Computed values

Formula & Functional & Remark & Energy of C in the substitutional position above its ground-state configuration there [eV] & Energy of C in the interstitial position above its ground-state configuration there [eV] \\
\hline
C diffusion along the Σ17 (530)[001] symmetric tilt grain boundary in bcc Mo & DFT-PBEsol & the same calculation in r2SCAN missed its lab check & 1.53 & 0.00 \\